First-principles data

Calculations on SrCuAsF7 (space group P21/c) with r2SCAN yield a mass per unit volume of 3.79 g cm⁻³, a formation energy ΔE_cp relative to the most competing phases of 28 meV atom⁻¹ and a cohesive energy of 4.18 eV/atom.

With r2SCAN, we obtain for Ta14NbRh (space group Cmmm) a mass per unit volume of 16.01 g cm⁻³, a formation energy ΔE_cp relative to the most competing phases of 15 meV atom⁻¹, a cohesive energy of 7.79 eV/atom and a DOS at the Fermi level of 1.01 per eV per atom.

Calculations on Sb2N2S3F12 (space group C2) with r2SCAN yield a mass per unit volume of 3.31 g cm⁻³, a formation energy ΔE_cp relative to the most competing phases of 92 meV atom⁻¹ and a cohesive energy of 3.45 eV/atom.

With r2SCAN, we obtain for BaTi2Se5 (space group I4/mmm) a mass per unit volume of 4.56 g cm⁻³, a formation energy ΔE_cp relative to the most competing phases of 311 meV atom⁻¹, a cohesive energy of 4.29 eV/atom and a DOS at the Fermi level of 0.37 per eV per atom.

Calculations on Au2RuTe3 (space group Cm) with r2SCAN+rVV10 yield a mass per unit volume of 10.74 g cm⁻³, a formation energy ΔE_cp relative to the most competing phases of 49 meV atom⁻¹, a cohesive energy of 3.82 eV/atom and a DOS at the Fermi level of 0.19 per eV per atom.

With r2SCAN, we obtain for LaYH4 (space group P4/nmm) a mass per unit volume of 4.80 g cm⁻³, a formation energy ΔE_cp relative to the most competing phases of 15 meV atom⁻¹, a cohesive energy of 3.65 eV/atom and a DOS at the Fermi level of 0.26 per eV per atom.

With r2SCAN+rVV10, we obtain for BiRuF7 (space group P21/c) a mass per unit volume of 5.86 g cm⁻³, a formation energy ΔE_cp relative to the most competing phases of 0 meV atom⁻¹ and a cohesive energy of 3.99 eV/atom.

Calculations on CaNdCo2 (space group R3m) with r2SCAN yield a mass per unit volume of 5.00 g cm⁻³ and a DOS at the Fermi level of 0.47 per eV per atom.